Simulation summary

compound	symmetry	system	method	remark	Y 3d binding energy minus that of yttrium substituting for hafnium in charge state -1 [eV]
HfZrO4	Pc	yttrium atom occupying a zirconium lattice site paired with an aluminum atom occupying a zirconium lattice site, polar orthorhombic phase, Hf and Zr in alternate (001) planes, charge 0, atom: Y with 7 O at 2.19 to 2.37 Å, part of the defect	PBEsol ΔSCF on r2SCAN geometries	such values missed their lab check, which had only other elements	0.31
monoclinic HfO2	P21/c	yttrium atom occupying a hafnium lattice site paired with a sulfur atom occupying an oxygen lattice site, charge +3, on the O site with 3 Hf at 2.04 to 2.14 Å, atom: Y with 6 O at 2.11 to 2.29 Å and 1 S at 3.09 Å, part of the defect	HSE06 ΔSCF on r2SCAN geometries	such values missed their lab check, which had only other elements	1.43